Simulation summary

Formula & Space group & Case & Functional & Result \\
\hline
Hf-W compound HfW & Pm$\bar{3}$m & (110) plane strained biaxially by +2.4% & PBEsol & crystallographic density D$_x$ 16.51 g/cm³; average nearest-neighbor distance 2.824 Å; min. Hf–1NN distance 2.824 Å; maximum first-shell Hf–neighbour separation r$_{max}$ 2.921 Å; strain perpendicular to the (110) plane -2.777 % \\
antiperovskite Ca$_3$SbN & - & under uniaxial strain of +2% in the [110] direction & PBEsol & crystallographic density D$_x$ 3.788 g/cm³; average nearest-neighbor distance 2.603 Å; min. N–1NN distance 2.394 Å; maximum first-shell N–neighbour separation r$_{max}$ 2.421 Å; mean transverse strain ε$_{trans}$ -0.324 % \\
gold iron manganese oxide (AuFeMn$_2$O$_6$) & R3 & - & PBEsol & crystallographic density D$_x$ 7.406 g/cm³; average nearest-neighbor distance 1.906 Å; a 4.975 Å; c-axis length 14.39 Å; average nearest-neighbor distance at the 3-coordinate Au site 2.161 Å \\
indium gallium aluminum phosphide (InGaAlP$_3$) & P3m1 & - & PBEsol & crystallographic density D$_x$ 3.844 g/cm³; average nearest-neighbor distance 2.386 Å; a 3.952 Å; c-axis length 9.722 Å; average nearest-neighbor distance at the 4-coordinate P site 2.425 Å \\